Nb3Mo5 (space group Fmmm) by PBEsol → density of states within about 0.2 eV of the Fermi level 0.489 states/eV per atom, shear modulus (Hill average) 99.02 GPa, Young's modulus (Hill average) 261.9 GPa, Poisson's ratio (Hill average) 0.323, longitudinal speed of sound in a polycrystal 6.201 km/s, transverse speed of sound in a polycrystal 3.174 km/s
SrSiP (space group P4/nmm, tetragonal) by PBEsol → density of states within about 0.2 eV of the Fermi level 0.295 states/eV per atom
hexagonal close-packed Lu, +3% biaxial strain in the (11-20) plane by SG4 → density of states within about 0.2 eV of the Fermi level 1.800 states/eV per atom, mean Fermi velocity 2.767 10⁵ m/s, energy relative to the unstrained cell 15.37 meV/atom, mean in-plane stress, positive in tension 2.904 GPa
Zn2CaBaGe2 (space group P-3m1, trigonal) by LDA → density of states within about 0.2 eV of the Fermi level 0.220 states/eV per atom
PtRh2Mo3 (space group P-6m2, hexagonal), on the lattice of Mo3Rh2Ni by HSE06 → density of states within about 0.2 eV of the Fermi level 0.643 states/eV per atom
Al2Cu4TiHf (space group P-6m2, hexagonal) by PBEsol → density of states within about 0.2 eV of the Fermi level 0.373 states/eV per atom, shear modulus (Hill average) 78.58 GPa, Young's modulus (Hill average) 199.7 GPa, elastic constant C11 254.4 GPa, elastic constant C12 103.6 GPa, elastic constant C13 78.59 GPa
Al3Ni2Ti (space group P4/mmm, tetragonal) by r2SCAN+rVV10 → density of states within about 0.2 eV of the Fermi level 0.519 states/eV per atom
RhWZr2 (space group P4/mmm, tetragonal) by BLYP → density of states within about 0.2 eV of the Fermi level 0.743 states/eV per atom, mean Fermi velocity 3.529 10⁵ m/s
NiCo3Rh2 (space group C2/m, monoclinic), +1% uniaxial strain along [001] by HSE06 → density of states within about 0.2 eV of the Fermi level 0.316 states/eV per atom, spin polarisation near the Fermi level -18.90 %, largest spin moment on one atom 2.314 μB
IrRh2Al3 (space group Cmmm) by PBEsol → density of states within about 0.2 eV of the Fermi level 0.324 states/eV per atom, shear modulus (Hill average) 111.7 GPa, Young's modulus (Hill average) 287.4 GPa, Drude plasma energy (mean over directions) 4.590 eV, resistivity times mean free path, ρλ (mean over directions) 18.92 10⁻¹⁶ Ω m², Poisson's ratio (Hill average) 0.286
InNi3 (space group P6_3/mmc, hexagonal), +4.5% biaxial strain in the (11-20) plane by WC → density of states within about 0.2 eV of the Fermi level 1.222 states/eV per atom, spin polarisation near the Fermi level -37.84 %, largest spin moment on one atom 0.196 μB
Hf2InN (space group R3m) by r2SCAN-L → density of states within about 0.2 eV of the Fermi level 0.376 states/eV per atom, mean Fermi velocity 4.762 10⁵ m/s